Calculated properties

crystal; space group; system; theory; remark; result
B3 In1 N4; P4̄m2; -; BLYP; doubtful; electron effective mass 0.66 electron masses
CuNi₄AlP (copper nickel aluminum phosphide); P4/mmm; -; DFT-r2SCAN; -; "density 7.405 g/cm³; mean distance to the nearest neighbour 2.311 Å; lattice constant a 3.605 Å; lattice constant c 6.149 Å; mean distance from the Cu site to its 12 nearest neighbours 2.534 Å"
Cu-In compound CuIn; P6₃/mmc; -; RPA@r²SCAN; -; formation energy 0.03 eV per atom
Ba-Sr-La compound BaSr₂La; P4/mmm; -; DFT-PBEsol; -; "density of states within about 0.2 eV of the Fermi level 1.512 states/eV per atom; mean Fermi velocity 1.930 10⁵ m/s; shear modulus (Hill average) 5.80 GPa; Young's modulus (Hill average) 15.33 GPa; elastic constant C11 23.30 GPa; elastic constant C12 7.74 GPa"
Ag-Cu compound AgCu₈; I4/mmm; -; EAM (force field); -; bulk modulus 141 GPa
MgSc₂O₄ (magnesium scandium oxide); R3m; with the lattice vectors of MgGa₂O₄; DFT (LDA); -; theoretical smallest direct gap 4.009 eV
H2 I1 La1; P3̄m1; -; r²SCAN+rVV10+SOC; -; hole mass (harmonic mean over directions) 1.470 m_e
Ir1 Mn3 Rh2 Sn3 Ti3; Imm2; -; TM; doubtful: the cell isn't fully relaxed; volume 14.7 Å³ per atom
Lu-Ru-Sn compound LuRuSn; P4/nmm; with the lattice vectors of LaRuSn; DFT-r2SCAN; -; "mean distance to the nearest neighbour 2.827 Å; mean distance from the Lu site to its 10 nearest neighbours 3.190 Å"
Cd1 Cu2 S1 Se2 Si1 Te1; Cm; -; PET-OMat-S (machine-learned potential); -; formation energy -0.35 eV per atom
C49 ZrSi₂; -; +1.5% strain applied along the [100] axis; DFT-HSE06; -; lowest optical phonon at the zone centre (negative if imaginary) 154.8 cm⁻¹
Mg₂Ni₃Si Laves phase; -; -; DFT-PBEsol; -; lowest optical phonon at the zone centre (negative if imaginary) 129.1 cm⁻¹